Calculations on Rh(C<sub>2</sub>H<sub>4</sub>)* on Rh(111) with r2SCAN+rVV10//rev-vdW-DF2 (remark: the same calculation in rev-vdW-DF2 missed its lab check; the slab's lower magnetic state isn't used) yield an E<sub>f</sub> [reference phases: Rh(s), CH<sub>4</sub>(g), H<sub>2</sub>(g)] of 2.42 eV.